DFT results

When Ge_i in SrCa3Ge2 (strontium calcium germanide) (Pmc21) is calculated with r2SCAN with HSE06 band edges (remark: further charges may be stable), the emission FWHM at 300 K for hole capture in charge state 0 is 0.21 eV.
When Al on Mg's site in MgPdPt2O6 (Cmmm) is calculated with hybrid DFT (HSE06) (remark: further charges may be stable), the transition level ε(+/0) measured from the VBM is 1.77 eV and the transition level ε(+/0) measured down from the CBM is 0.39 eV.
When C_N in Al17O21N3 (P1) (Wyckoff site 1a, x = 0.48, y = 0.24, z = 0.51) is calculated with r2SCAN with HSE06 band edges, the transition level ε(0/-) measured from the VBM is 3.08 eV and the transition level ε(0/-) measured down from the CBM is 2.79 eV.
We ran r2SCAN+rVV10 on the (0 0 1) surface of LaAuBi2 intermetallic (P4/nmm) (terminated by La over Bi) and found that its vacuum work function is 3.0 eV.
We ran r2SCAN+rVV10 on the (11-20) surface of K4CdCl6 (R-3c) (ending in 2 K over 2 Cl) and found that its scalar surface stress ½ Tr f (positive if tensile) is 0.0 N/m.
We ran DFT (r2SCAN) on a CaMgOS(0 1 0) slab (Pca21) (terminated by CaS over MgO) and found that its surface energy per unit area is 0.5 J/m2.
When the (001) surface of SrCoSi (P4/nmm) (ending in Sr over Si) is calculated with r2SCAN+rVV10, the surface energy per unit area is 0.4 J/m2.
When the (0 4 1) surface of NbNiTe5 (niobium nickel telluride) (Cmcm) (terminated by half a plane of Te over Te, NiTe (out of NiTe2), Nb, Te, Te, half a plane of Te and Ni and, on the other side, terminated by half a plane of Te over Te (out of NiTe2), Nb, Te, half a plane of Te and Ni) is calculated with r2SCAN+rVV10, the γ_avg is 0.32 J/m2 and the average isotropic surface stress (positive = tensile) is 0.2 N/m.
We ran DFT (r2SCAN) on the (110) surface of Au2HfAl (Fm-3m) (ending in Au2HfAl over Au2HfAl) and found that its Δz of surface Au (positive away from the slab center) is 0.12 Å, its Δz of surface Hf (positive away from the slab center) is -0.12 Å and its Δz of surface Al (positive away from the slab center) is -0.03 Å.
We ran r2SCAN+rVV10 on a C30H28CuN8O6S2(0 1 0) slab (P-1) (terminated by 2 H over 2 C, from the bulk band edges) and found that its CBM depth below vacuum is 4.2 eV.
We ran hybrid DFT (HSE06) on Y2GeBr2 (R-3m) and found that its calculated 1L band gap is 0.59 eV.
When the (01-11) surface of alpha-quartz SiO2 (P3221) (ending in O over Si) is calculated with DFT (r2SCAN), the Δz of surface O (positive away from the slab center) is -0.29 Å.
When the (001) surface of C2H8Br3CuNO (P-1) (ending in Br over H and Cu, from the bulk band edges) is calculated with r2SCAN+rVV10, the CBM depth below vacuum is 5.7 eV.
When the (0 1 0) surface of Sr2LuIrO6 (strontium lutetium iridium oxide) (P21/c) (terminated by O over O and Sr) is calculated with DFT (r2SCAN), the surface energy per unit area is 1.5 J/m2.
We ran DFT (r2SCAN) on the (1 0 1) surface of MgRuSn4 intermetallic (I4/mcm) (terminated by Sn over Ru) and found that its vacuum work function is 4.3 eV.
We ran r2SCAN+rVV10 on a Sr2Ca2As2O(1 1 6) slab (I4/mmm) (terminated by half a plane of Ca over As) and found that its Δz of surface Ca (positive away from the slab center) is -0.04 Å.
When the (11-20) surface of La3WO6(BO3) (P63) (terminated by La over La and 2 O, from the bulk band edges) is calculated with DFT (r2SCAN), the CBM depth below vacuum is 1.5 eV.
When the (10-10) surface of SrIr2P2 (strontium iridium phosphide) (P3221) (terminated by P over IrP, from the bulk band edges) is calculated with DFT (r2SCAN), the ionization potential is 4.6 eV.
We ran hybrid DFT (HSE06) on Li on Sr's site in Sr3SbBO3 (P63/mmc) (site 4f at 1/3 2/3 0.61) (remark: further charges may be stable) and found that its transition level ε(0/-) measured from the VBM is 0.62 eV and its transition level ε(0/-) measured down from the CBM is 2.31 eV.
When a random alloy of As2S2.25Se0.75 (P21/c) is calculated with r2SCAN+rVV10, the mean separation between nearest-neighbor arsenic and sulfur atoms is 2.28 Å and the mean separation between nearest-neighbor arsenic and selenium atoms is 2.42 Å.
We ran hybrid DFT (HSE06) on V_S in Mo2Se3S (P3m1) and found that its transition level ε(0/-) measured from the VBM is 0.78 eV and its transition level ε(0/-) measured down from the CBM is 0.44 eV.
We ran DFT (r2SCAN) on the (1 0 0) surface of YSe2 (yttrium selenide) (P21/c) (terminated by half a plane of Se over Y, from the bulk band edges) and found that its ionization potential is 5.8 eV.
When the F_O-N_O associate in monoclinic Ga2O3 is calculated with DFT (r2SCAN), the E_rel (lowest found at r = 4.01 Å, q = 0, zero at the nearest pair) is 0.28 eV and the E_rel (lowest found at r = 4.41 Å, q = 0, zero at the nearest pair) is 0.43 eV.
When a SrMo3O6(PO4)2(0 0 1) slab (P21/m) (terminated by O over O and O) is calculated with r2SCAN+U, the surface energy per unit area is 0.6 J/m2.